| Compound | Space group | Functional | Reflectivity at 450 nm [%] | Reflectivity at 550 nm [%] | Reflectivity at 633 nm [%] | Reflectivity at 650 nm [%] |
|---|---|---|---|---|---|---|
| Ba2Rh2Ga3 | C2/m | r²SCAN | 45 | 48 | 50 | 51 |
| Sc2NiAs2 | P6_3mc | r²SCAN | 41 | 44 | 43 | 44 |
| Hf2Pt3 | Cmcm | r²SCAN | 39 | 37 | 34 | 34 |
| Rh2PdIn3 | P4/mmm | r²SCAN | 41 | 43 | 50 | 51 |
| Ce2Ni7-type La2Ni7 | - | r²SCAN | 54 | 59 | 61 | 61 |
| Mg3Pd7 | C2/m | r²SCAN | 58 | 61 | 61 | 61 |
| VMo5 | Cmmm | r²SCAN | 58 | 59 | 60 | 60 |
| YScIr4 | F-43m | r²SCAN | 73 | 68 | 70 | 68 |
| AuTe2Br | Cm | r2SCAN+rVV10 | 46 | 46 | 51 | 51 |
| CrNi6Ir | I4/mmm | r²SCAN | 69 | 67 | 68 | 69 |
| Fe3Ru | P4/mmm | r²SCAN | 55 | 56 | 58 | 58 |
| Zr4GaAsN2 | P-6m2 | r²SCAN | 57 | 51 | 53 | 53 |